DFT results

GaPOTeSe₂ [No. 1] by HSE06 hybrid DFT => calculated lowest direct bandgap 2.402 eV, directional harmonic mean hole mass ⟨1/mh*⟩⁻¹ 1.059 mₑ, Hill shear modulus 15.30 GPa, VRH-averaged elastic modulus E 36.73 GPa, Voigt-Reuss-Hill Poisson ratio ν_VRH 0.201, polycrystalline P-wave velocity 3.117 km s⁻¹
CsKBe₂Br₆ [No. 8] by MN12-SX => calculated Eg 4.72 eV